Compound & Space group & Theory & Calculated electronic band gap [eV] \\
\hline
Zn$_{8}$Te$_{3}$Se$_{5}$ & #8 & sX-LDA & 1.79 \\